Mg₅S₆Zn (space group #146); DFT (PBE); volume: 22.6 Å³/atom
MgC12, sheet, on the lattice of CdC12; PET-OMat-S (machine-learned potential) (remark: without LO-TO splitting); highest zone-center phonon: 1543 cm-1